r2SCAN predicts that melt-quenched amorphous Si-C-N-O (17 at.% C, 11 at.% N and 8 at.% O, balance Si, density 2.235 g/cm³) (remark: a learned potential made the glass) has a DC dielectric constant of 11.798.
r2SCAN predicts that melt-quenched amorphous As-Se-S-Ge (31 at.% Se, 19 at.% S and 18 at.% Ge, balance As) (remark: a learned potential made the glass) has a DC dielectric constant of 9.218.
r2SCAN gives amorphous Ti58Nb42 oxide (remark: a learned potential made the glass) a DC dielectric constant of 26.207.
r2SCAN gives melt-quenched amorphous aluminum indium tin oxide (Al₀.₃₈In₀.₃₆Sn₀.₂₆O₁.₆₃) (remark: a learned potential made the glass) a DC dielectric constant of 12.638.
r2SCAN predicts that amorphous Sn58Zn23In19 oxide (remark: a learned potential made the glass) has a DC dielectric constant of 14.274.
r2SCAN gives amorphous In71Hf29 oxide (remark: a learned potential made the glass) a DC dielectric constant of 17.846.
r2SCAN predicts that melt-quenched amorphous zinc tin aluminum indium oxide (Zn₀.₄Sn₀.₂₃Al₀.₂₁In₀.₁₆O₁.₄₁₅) (remark: a learned potential made the glass) has a DC dielectric constant of 13.156.
r2SCAN gives melt-quenched amorphous silicon aluminum phosphorus oxide (Si₀.₆₃Al₀.₂₁P₀.₁₆O₁.₉₇₅) (remark: a learned potential made the glass) a DC dielectric constant of 4.030.
r2SCAN predicts that melt-quenched amorphous AlLaON (22.7 at.% Al, 22.7 at.% La, 27.9 at.% O and 26.8 at.% N) (remark: a learned potential made the glass) has a DC dielectric constant of 20.697.
r2SCAN gives melt-quenched amorphous boron silicon aluminum oxide (B₀.₃₇Si₀.₃₇Al₀.₂₆O₁.₆₈₅) (remark: a learned potential made the glass) a DC dielectric constant of 4.169.
r2SCAN predicts that melt-quenched amorphous zirconium yttrium hafnium titanium oxide (Zr₀.₄Y₀.₂₇Hf₀.₂₄Ti₀.₀₉O₁.₈₆₅) (remark: a learned potential made the glass) has a DC dielectric constant of 21.340.
r2SCAN predicts that melt-quenched amorphous indium tin silicon oxide (In₀.₆Sn₀.₂₄Si₀.₁₆O₁.₇) (remark: a learned potential made the glass) has a DC dielectric constant of 12.879.